{"compound": "β-Si3N4(0001) (6.0 OH/nm², 6.0 NH/nm²)", "system": "ordered monolayer of the silanetriol C8H20O3Si (O-H* + R-Si(OH)3 → O-Si(OH)2R* + H2O, R = octyl), Γ = 2 molecules nm⁻², 1/cell", "method": "rev-vdW-DF2", "remark": "this kind of calculation missed its lab check; the silanes aren't cross-linked", "monolayer thickness d between the uppermost atoms of the uncoated substrate and of the molecules, neglecting H [Å]": 5.4}
{"compound": "antipolar orthorhombic (Pbca) ZrO2 with Mg on 3.12% of the cation sites and compensating vacancies on 1.56% of the O sites", "system": "clamped to the polar phase's (111) plane at 0% biaxial strain, in its own lowest orientation, one quasi-random Zr31MgO63 cell", "method": "r²SCAN+rVV10", "V per cation [Å3]": 33.80, "mean of the two in-plane normal stresses (positive in tension) [GPa]": 1.5}
{"compound": "gas-phase ion-pair formation e⁻ + InMe(tBu) → InMe⁻ + tBu⁺ + e⁻", "method": "B2GP-PLYP-D3(BJ)//ωB97X-D3(BJ)", "remark": "not checked against measurements", "thermodynamic threshold (T = 0 K) [eV]": 7.25}
{"compound": "CClI2⁺ + H dissociation channel of the isolated, rearranged CHClI2⁺ ion", "method": "ωB97M-V//ωB97X-D3(BJ)", "remark": "not checked against measurements", "energy of dissociation at 0 K [eV]": 2.35}
{"compound": "B4C", "space_group": "No. 8", "system": "Na_i", "method": "r²SCAN with HSE06 band edges", "remark": "a lower state may be missing; the carriers may be the host's own; a further charge may be stable", "only thermodynamically stable charge state [e]": 1}
{"compound": "parallel bilayer of PtSe2 on GaSe in AbbA AbC stacking", "system": "stacking listed bottom to top, anions in uppercase, layers strained to a common in-plane lattice constant", "method": "HSE06-D3(BJ) on r²SCAN+rVV10 geometries", "remark": "not checked against measurements", "electrostatic potential difference (vacuum above minus vacuum below) [mV]": -50.9}
{"compound": "interstitial F in amorphous In-Ga-Zn oxide (In:Ga:Zn = 4:2:3)", "system": "at a site where it rests at charge -1 as a fluoride ion, with F bonded to Zn at 2.01 Å, In at 2.35 Å, Zn at 2.46 Å, Fermi level at the conduction band minimum, against ½F2", "method": "hybrid DFT (HSE06)", "remark": "a learned potential made the glass; not checked against measurements; one site in one model", "E_f (q = -1) [eV]": -2.50}
{"compound": "bare Ru(0001)", "system": "Co atom (in C5H5Co; bonded to 5 C, and to 3 Ru of the surface) of the adsorbed product of the step Co(C5H5)(CO)* → Co(C5H5)* + CO* (earlier: CoCp(CO)2 dissociates at its bond to CO), coverage 0.99 per nm²", "method": "r²SCAN ΔSCF on r²SCAN+rVV10 geometries", "remark": "not checked against measurements; not fully relaxed in its magnetic state; may be in another magnetic state; the product may have lower forms; less sure for a transition metal in a compound", "core-level Co 2p3/2 binding-energy shift (relative to Co bonded to 7 C in gaseous CoCp(CO)2, after adding the adsorbate-free surface's work function) [eV]": -3.00, "initial-state part of the Co 2p3/2 shift (relative to Co bonded to 7 C in gaseous CoCp(CO)2, after adding the adsorbate-free surface's work function) [eV]": 0.41, "final-state (screening) part of the Co 2p3/2 shift (relative to Co bonded to 7 C in gaseous CoCp(CO)2, after adding the adsorbate-free surface's work function) [eV]": -3.41}
{"compound": "ZrCu4Ag intermetallic", "space_group": "No. 216", "system": "DFT-r2SCAN optimised crystal structure", "method": "hybrid DFT (HSE06)", "Fermi velocity averaged over the Fermi surface [×10⁵ m/s]": 4.98}
{"compound": "gaseous Hf(OMe)4(NHMe2)", "system": "name: (dimethylamine)tetramethoxohafnium", "method": "binary-encounter-Bethe (BEB) theory on Hartree-Fock orbitals with an ωB97M-V threshold", "remark": "not checked against measurements; Hartree-Fock's electronic state may differ from DFT's", "total electron ionization cross section at 70 eV [Å²]": 29.5, "total electron ionization cross section at 100 eV [Å²]": 29.4, "total electron ionization cross section at 200 eV [Å²]": 24.2, "total electron ionization cross section at 500 eV [Å²]": 14.6, "total electron ionization cross section at 1000 eV [Å²]": 8.92}
{"compound": "Hf0.5Zr0.5O2 (polar orthorhombic Pca2₁) doped with Ho on 6.25% of the cation sublattice and charge-balanced by vacancies on 1.56% of O sites", "system": "zero pressure, one Hf15Zr15Ho2O63 SQS", "method": "DFT (PBEsol)", "mean strain-clamped static permittivity, electronic plus ionic": 24.1, "ε11^S (static, a = long axis)": 21.0, "low-frequency dielectric constant along [010], clamped cell": 25.9, "εcc(0) at fixed strain, c being the polar axis": 25.5}
{"compound": "gas-phase dissociative ionization e⁻ + TaEtCl → TaEt⁺ (rearranged) + Cl + 2 e⁻", "method": "CCSD(T)//ωB97X-D3(BJ)", "remark": "not checked against measurements; a ground state's spin is unsure; spin-contaminated", "thermodynamic threshold (T = 0 K) [eV]": 11.86}